Simulation summary

[PBEsol] Mo(110) with O occupying threefold hollows at half-monolayer coverage, (2×1), band of the umbrella of CH3 bonded to Si (3 modes per cell) at the reacting site after the step SiMe3(NMe2) → SiMe3* + NMe2*, slab model with a cell area of 1.1 nm² (remark: such values missed their lab check in r2SCAN+rVV10; the product may have lower forms): harmonic vibrational frequency (intensity-weighted average) = 1213 cm^-1
[r2SCAN+rVV10] hydroxylated α-cristobalite SiO2(101) (single silanols, 4.9 OH/nm²), band of the bend of CH bonded to two C and Hf (mixed with the C-C stretch of CH bonded to two C and Hf; the 2nd highest in wavenumber of 5 such; 4 modes per cell) at the reacting site after the step O-H* + Hf(MeCp)2Me(OMe) → O-Hf(MeCp)2(OMe)* + CH4, slab model with a cell area of 1.6 nm² (remark: such values missed their lab check in r2SCAN+rVV10; the product may have lower forms): harmonic vibrational frequency (intensity-weighted average) = 1062 cm^-1, ω_harm (D in place of H) = 806 cm^-1
[PBEsol at r2SCAN's lattice] ferroelectric orthorhombic hafnium dioxide, (N_{O} + Si_{Hf}) complex, charge -1, at a 4-fold site of O, C1 symmetry, local vibrational mode: the 2nd highest of 3, mainly a stretch of O-Si (remark: its lab check passed, but had no case like this; the structure may be metastable in r2SCAN): harmonic wavenumber ν̃ = 814 cm^-1
[r2SCAN+rVV10] H-passivated Si(100)-2×1 surface made up of H–Si–Si–H dimers, band of the C-C stretch of CH3 bonded to C (mixed with the N-C stretch of CH3 bonded to N; N-C stretch of CH2 bonded to C and N; the 2nd highest in wavenumber of 3 such; one mode per cell) at the reacting site after the step Si-H* + Hf(NEtMe)4 → Si-Hf(NEtMe)3* + HNEtMe, slab model with a cell area of 1.2 nm² (remark: the product may have lower forms): band position (harmonic approximation) = 1008 cm^-1
[r2SCAN+rVV10] bare GaN(10-10) surface, band of the antisymmetric deformation of CH3 bonded to Si (6 modes per cell) at the reacting site after the step SiMe3(NMe2) → SiMe3* + NMe2*, slab model with a cell area of 1.0 nm² (remark: the product may have lower forms): harmonic vibrational frequency (intensity-weighted average) = 1448 cm^-1, ω_harm (D in place of H) = 1049 cm^-1
[rev-vdW-DF2] amorphous InGaZnO4 surface with 6.9 OH groups per nm², band of the C-C stretch of CH3 bonded to C (mixed with the rock of CH3 bonded to C; the higher in wavenumber of 2 such; one mode per cell) at the reacting site before the step O-AlMe(OiPr)* + H2O → O-Al(OH)(OiPr)* + CH4 (earlier: AlMe2(OiPr) monomer binds at O-H and loses Me as CH4), slab model with a cell area of 1.2 nm² (remark: such values missed their lab check in r2SCAN+rVV10; one small patch, and a learned potential made the glass): band position (harmonic approximation) = 1129 cm^-1
[rev-vdW-DF2] NH2/NH-terminated β-Si3N4(0001) (6.0 NH2 nm⁻², 6.0 NH nm⁻²), band of the rock of NH2 bonded to Si (the lower in wavenumber of 2 such; 2 modes per cell) at the reacting site after the step Ru(dmbd)(CO)3 → Ru(dmbd)(CO)2* + CO (dmbd = 2,3-dimethylbutadiene), slab model with a cell area of 1.5 nm² (remark: such values missed their lab check in r2SCAN+rVV10; the product may have lower forms): harmonic vibrational frequency (intensity-weighted average) = 838 cm^-1
[PBEsol] bare Ru(0001), band of the symmetric C-H stretch of CH3 bonded to C (one mode per cell) at the reacting site after the step AlMe2(OiPr) → AlMe(OiPr)* + Me*, 1.0 nm² cell (remark: such values missed their lab check in r2SCAN+rVV10; the product may have lower forms): band position (harmonic approximation) = 2951 cm^-1
[PBEsol] bare iridium (111) substrate, band of the skeletal bend at CH bonded to two C and Ir (the 2nd highest in wavenumber of 3 such; 2 modes per cell) at the reacting site before the step C5H5* + H* → CpH (earlier: CpH dissociates at a bond to H), slab model with a cell area of 1.0 nm² (remark: such values missed their lab check in r2SCAN+rVV10): harmonic vibrational frequency (intensity-weighted average) = 615 cm^-1